Computed values

Calculations on TlBa2TaNb2O10 (space group Cmcm) with DFT (r2SCAN) yield an equilibrium crystal shape (ECS) elongation of 1.13, a percentage area of the main crystallographic form in the equilibrium habit of 74 % and a Wulff-averaged surface energy of 0.30 J m-2.

With r2SCAN+rVV10, we obtain for Hf6Ge7Se7 (space group No. 13) an equilibrium crystal shape (ECS) elongation of 1.03, an ECS flatness of 2.01, a percentage area of the main crystallographic form in the equilibrium habit of 47 %, a Wulff-averaged surface energy of 0.85 J m-2, a formation energy ΔEf for a 5 nm crystallite of -0.811 eV/atom and a sphericity of the equilibrium crystal shape of 0.84.

Calculations on Hg2Mo3I7Br (space group No. 2) with r2SCAN+rVV10 yield an equilibrium crystal shape (ECS) elongation of 1.04, an ECS flatness of 1.32, a percentage area of the main crystallographic form in the equilibrium habit of 28 %, a Wulff-averaged surface energy of 0.17 J m-2 and a formation energy ΔEf for a 5 nm crystallite of -0.376 eV/atom.

With r2SCAN+rVV10, we obtain for ZrTa2C3 (space group Immm) an equilibrium crystal shape (ECS) elongation of 1, an ECS flatness of 1.01, a Wulff-averaged surface energy of 2.02 J m-2, a formation energy ΔEf for a 5 nm crystallite of -0.624 eV/atom and a sphericity of the equilibrium crystal shape of 0.81.

Calculations on OsSbO4 (space group C2/c) with DFT (r2SCAN) yield an equilibrium crystal shape (ECS) elongation of 1.13, a percentage area of the main crystallographic form in the equilibrium habit of 36 % and a sphericity of the equilibrium crystal shape of 0.88.

With DFT (r2SCAN), we obtain for Hf2Ta2Cu2Ge2Si4SeS (space group P4mm) an equilibrium crystal shape (ECS) elongation of 1, an ECS flatness of 5.44, a percentage area of the main crystallographic form in the equilibrium habit of 73 %, a Wulff-averaged surface energy of 0.63 J m-2, a formation energy ΔEf for a 5 nm crystallite of -0.526 eV/atom and a sphericity of the equilibrium crystal shape of 0.60.

Calculations on Y5HfN6 (space group No. 12) with DFT (r2SCAN) yield an equilibrium crystal shape (ECS) elongation of 1, an ECS flatness of 1, a percentage area of the main crystallographic form in the equilibrium habit of 67 %, a Wulff-averaged surface energy of 1.22 J m-2, a formation energy ΔEf for a 5 nm crystallite of -1.822 eV/atom and a sphericity of the equilibrium crystal shape of 0.81.

Calculations on Ta3Ge (space group I-4) with DFT (r2SCAN) yield an equilibrium crystal shape (ECS) elongation of 1.06, an ECS flatness of 1, a percentage area of the main crystallographic form in the equilibrium habit of 28 %, a Wulff-averaged surface energy of 2.46 J m-2, a formation energy ΔEf for a 5 nm crystallite of 0.019 eV/atom and a sphericity of the equilibrium crystal shape of 0.97.

Calculations on Nd7B8C8TeSeS3 (space group P1) with r2SCAN+rVV10 yield an equilibrium crystal shape (ECS) elongation of 1, an ECS flatness of 2.83, a percentage area of the main crystallographic form in the equilibrium habit of 52 %, a Wulff-averaged surface energy of 0.96 J m-2, a formation energy ΔEf for a 5 nm crystallite of -0.869 eV/atom and a sphericity of the equilibrium crystal shape of 0.76.

With DFT (r2SCAN), we obtain for Mn5Ge4O18 (space group No. 12) an equilibrium crystal shape (ECS) elongation of 1.5, an ECS flatness of 1.07, a percentage area of the main crystallographic form in the equilibrium habit of 29 %, a Wulff-averaged surface energy of 1.38 J m-2 and a formation energy ΔEf for a 5 nm crystallite of -1.810 eV/atom.